Task: estimate the HSE06 hybrid DFT result for a NiAgZn₄(100) slab in C2/m (slab thickness = 17.2 Å).
Answer: calculated energy band gap 0.00 eV

Q: What does DFT-LDA give for a ZrCuSiP(100) slab in P4/nmm (slab thickness = 7.1 Å)?
A: The electron work function is 4.77 eV.

Experimentally, CsK2Sb (cubic, Fm-3m) has an electron affinity of 1.1 eV (p-type photocathode).
Task: estimate the DFT (PBEsol) result for a bialkali antimonide CsK₂Sb(110) slab (slab thickness = 9.1 Å).
Answer: conduction band minimum below the vacuum level 2.46 eV

Task: estimate the HSE06 hybrid DFT result for V_{C}× (next to 6 W) in TaWC in P3̄m1 (48-atom supercell).
Answer: electronic DOS in a window of about ±0.4 eV centered on the Fermi energy 0.277 states/eV per atom

Task: estimate the HSE06 hybrid DFT result for Bi substituting for Ba in Ba2NbIrO6 in Fm-3m (1 in 8).
Answer: calculated widest band gap in the vicinity of the Fermi level 2.427 eV, calculated HOMO-LUMO energy gap ΔEHL 0.000 eV and highest spin magnetic moment among all atomic sites 0.219 Bohr magnetons

Task: estimate the SevenNet-l3i5 (machine-learned potential) result for Sr₄Ca₄SiGe₃ in I4mm.
Answer: incompressibility 32 GPa

Q: What does mBEEF give for Ge_{B} in AlB₃N₄ in P4̄3m (1 in every 12 substituted)?
A: The calculated widest band gap in the vicinity of the Fermi level is 3.981 eV and the calculated HOMO-LUMO energy gap ΔEHL is 0.000 eV.

Q: What does r2SCAN meta-GGA give for Br_{Se} (next to 3 Ca and 3 La) in Ca₂LaSe₃ in P3̄m1 (1 in every 12 substituted)?
A: The cell length a is 4.208 Å, the c lattice constant is 10.53 Å, the mean dopant–neighbour distance over the 6 closest atoms is 3.108 Å and the ΔV/V (per-atom volumes) is 0.010 %.